DFT results

formula, symmetry, functional, result
La2Au3ZnSi4, "P-4m2, tetragonal", r2SCAN, plasma frequency 3.74 eV; rms Fermi velocity 7.31 ×10⁵ m/s; resistivity times mean free path 27.1 ×10⁻¹⁶ Ω m²; lowest plasma frequency 2.73 eV; highest plasma frequency 4.15 eV; resistivity times mean free path along best axis 22.2 ×10⁻¹⁶ Ω m²
LaNi6Si4, "P-6m2, hexagonal", r2SCAN, plasma frequency 3.58 eV; rms Fermi velocity 3.52 ×10⁵ m/s; resistivity times mean free path 14.8 ×10⁻¹⁶ Ω m²; lowest plasma frequency 3.16 eV; highest plasma frequency 4.31 eV; resistivity times mean free path along best axis 9.41 ×10⁻¹⁶ Ω m²
Ca4Ag3In, "R-3m, rhombohedral", r2SCAN, plasma frequency 3.70 eV; rms Fermi velocity 5.40 ×10⁵ m/s; resistivity times mean free path 23.0 ×10⁻¹⁶ Ω m²; lowest plasma frequency 3.49 eV; highest plasma frequency 4.09 eV; resistivity times mean free path along best axis 20.1 ×10⁻¹⁶ Ω m²
La2Ni, "P-62m, hexagonal", r2SCAN, plasma frequency 3.06 eV; rms Fermi velocity 2.96 ×10⁵ m/s; resistivity times mean free path 17.3 ×10⁻¹⁶ Ω m²; lowest plasma frequency 2.89 eV; highest plasma frequency 3.38 eV; resistivity times mean free path along best axis 13.3 ×10⁻¹⁶ Ω m²
YZrFe4Si4, "P4/mmm, tetragonal", r2SCAN, plasma frequency 3.53 eV; rms Fermi velocity 4.51 ×10⁵ m/s; resistivity times mean free path 19.7 ×10⁻¹⁶ Ω m²; lowest plasma frequency 3.50 eV; highest plasma frequency 3.58 eV; resistivity times mean free path along best axis 19.5 ×10⁻¹⁶ Ω m²
Sc2Ru3Ga5, "C2/c, monoclinic", r2SCAN, plasma frequency 2.23 eV; rms Fermi velocity 2.60 ×10⁵ m/s; resistivity times mean free path 27.6 ×10⁻¹⁶ Ω m²; lowest plasma frequency 2.12 eV; highest plasma frequency 2.45 eV; resistivity times mean free path along best axis 23.2 ×10⁻¹⁶ Ω m²
Rb3Bi2As, "C2/c, monoclinic", r2SCAN+rVV10, plasma frequency 2.40 eV; rms Fermi velocity 5.05 ×10⁵ m/s; resistivity times mean free path 46.8 ×10⁻¹⁶ Ω m²; lowest plasma frequency 0.83 eV; highest plasma frequency 3.76 eV; resistivity times mean free path along best axis 20.7 ×10⁻¹⁶ Ω m²
La3Ni8Sn, "R3m, rhombohedral", r2SCAN, plasma frequency 2.13 eV; rms Fermi velocity 1.95 ×10⁵ m/s; resistivity times mean free path 22.4 ×10⁻¹⁶ Ω m²; lowest plasma frequency 1.77 eV; highest plasma frequency 2.29 eV; resistivity times mean free path along best axis 19.8 ×10⁻¹⁶ Ω m²
Ba2SnAs2, P4/mbm, r2SCAN+rVV10, plasma frequency 2.41 eV; rms Fermi velocity 3.82 ×10⁵ m/s; resistivity times mean free path 36.2 ×10⁻¹⁶ Ω m²; lowest plasma frequency 2.19 eV; highest plasma frequency 2.81 eV; resistivity times mean free path along best axis 29.4 ×10⁻¹⁶ Ω m²
ScTaMn4, "R3m, rhombohedral", r2SCAN, plasma frequency 2.98 eV; rms Fermi velocity 3.09 ×10⁵ m/s; resistivity times mean free path 18.9 ×10⁻¹⁶ Ω m²; lowest plasma frequency 2.79 eV; highest plasma frequency 3.31 eV; resistivity times mean free path along best axis 15.8 ×10⁻¹⁶ Ω m²
Ta4C2PS, "P-6m2, hexagonal", r2SCAN, plasma frequency 5.03 eV; rms Fermi velocity 6.52 ×10⁵ m/s; resistivity times mean free path 13.6 ×10⁻¹⁶ Ω m²; lowest plasma frequency 3.54 eV; highest plasma frequency 5.63 eV; resistivity times mean free path along best axis 10.9 ×10⁻¹⁶ Ω m²
Sr5MgZn4, "P4/mmm, tetragonal", r2SCAN, plasma frequency 4.33 eV; rms Fermi velocity 5.56 ×10⁵ m/s; resistivity times mean free path 16.6 ×10⁻¹⁶ Ω m²; lowest plasma frequency 4.22 eV; highest plasma frequency 4.38 eV; resistivity times mean free path along best axis 15.3 ×10⁻¹⁶ Ω m²
BaZn3Al3, "P21/m, monoclinic", r2SCAN, plasma frequency 3.67 eV; rms Fermi velocity 5.81 ×10⁵ m/s; resistivity times mean free path 24.2 ×10⁻¹⁶ Ω m²; lowest plasma frequency 2.92 eV; highest plasma frequency 4.24 eV; resistivity times mean free path along best axis 18.2 ×10⁻¹⁶ Ω m²
Ca4CuGa3, "Pmm2, orthorhombic", r2SCAN, plasma frequency 3.63 eV; rms Fermi velocity 4.82 ×10⁵ m/s; resistivity times mean free path 19.5 ×10⁻¹⁶ Ω m²; lowest plasma frequency 1.30 eV; highest plasma frequency 4.82 eV; resistivity times mean free path along best axis 12.1 ×10⁻¹⁶ Ω m²
Sc4Pt2Cu, R-3m, r2SCAN, plasma frequency 3.29 eV; rms Fermi velocity 3.39 ×10⁵ m/s; resistivity times mean free path 16.5 ×10⁻¹⁶ Ω m²; lowest plasma frequency 3.17 eV; highest plasma frequency 3.35 eV; resistivity times mean free path along best axis 16.4 ×10⁻¹⁶ Ω m²
HfNiRhSn, "F-43m, cubic", r2SCAN, plasma frequency 3.81 eV; rms Fermi velocity 3.84 ×10⁵ m/s; resistivity times mean free path 13.4 ×10⁻¹⁶ Ω m²
La5CoAu2, "Pbam, orthorhombic", r2SCAN, plasma frequency 2.27 eV; rms Fermi velocity 2.29 ×10⁵ m/s; resistivity times mean free path 23.7 ×10⁻¹⁶ Ω m²; lowest plasma frequency 1.84 eV; highest plasma frequency 2.80 eV; resistivity times mean free path along best axis 17.1 ×10⁻¹⁶ Ω m²
Mg2Ni3In, "P63/mmc, hexagonal", r2SCAN, plasma frequency 4.49 eV; rms Fermi velocity 4.60 ×10⁵ m/s; resistivity times mean free path 11.7 ×10⁻¹⁶ Ω m²; lowest plasma frequency 3.63 eV; highest plasma frequency 5.84 eV; resistivity times mean free path along best axis 6.92 ×10⁻¹⁶ Ω m²
Zr2RuSi2, C2/m, r2SCAN, plasma frequency 2.54 eV; rms Fermi velocity 3.26 ×10⁵ m/s; resistivity times mean free path 26.2 ×10⁻¹⁶ Ω m²; lowest plasma frequency 2.21 eV; highest plasma frequency 2.84 eV; resistivity times mean free path along best axis 22.4 ×10⁻¹⁶ Ω m²
Fe2Pd8Zn, "C2/m, monoclinic", r2SCAN, plasma frequency 4.09 eV; rms Fermi velocity 4.26 ×10⁵ m/s; resistivity times mean free path 16.8 ×10⁻¹⁶ Ω m²; lowest plasma frequency 3.72 eV; highest plasma frequency 4.62 eV; resistivity times mean free path along best axis 14.8 ×10⁻¹⁶ Ω m²
MnNi9In2, "P4/mmm, tetragonal", r2SCAN, plasma frequency 4.62 eV; rms Fermi velocity 3.95 ×10⁵ m/s; resistivity times mean free path 10.8 ×10⁻¹⁶ Ω m²; lowest plasma frequency 4.33 eV; highest plasma frequency 4.76 eV; resistivity times mean free path along best axis 9.97 ×10⁻¹⁶ Ω m²
Ti3CoNi2, P4/mmm, r2SCAN, plasma frequency 4.53 eV; rms Fermi velocity 3.51 ×10⁵ m/s; resistivity times mean free path 8.93 ×10⁻¹⁶ Ω m²; lowest plasma frequency 3.59 eV; highest plasma frequency 4.93 eV; resistivity times mean free path along best axis 7.47 ×10⁻¹⁶ Ω m²
Ba2Ag4Ga3Sn, P-4m2, r2SCAN, plasma frequency 4.06 eV; rms Fermi velocity 5.16 ×10⁵ m/s; resistivity times mean free path 17.3 ×10⁻¹⁶ Ω m²; lowest plasma frequency 1.93 eV; highest plasma frequency 4.78 eV; resistivity times mean free path along best axis 12.6 ×10⁻¹⁶ Ω m²
ZrZn2, "P63/mmc, hexagonal", r2SCAN, plasma frequency 2.67 eV; rms Fermi velocity 4.24 ×10⁵ m/s; resistivity times mean free path 30.7 ×10⁻¹⁶ Ω m²; lowest plasma frequency 1.94 eV; highest plasma frequency 2.97 eV; resistivity times mean free path along best axis 25.3 ×10⁻¹⁶ Ω m²